compound  space group  system  functional  result
Mg3SSe2  Immm  (010) face, film thickness 10.7 Å  HSE06  IP 5.72 eV
rock salt HfN  Fm-3m  -  rev-vdW-DF2  density of states within about 0.4 eV of the Fermi energy 0.287 states/eV per atom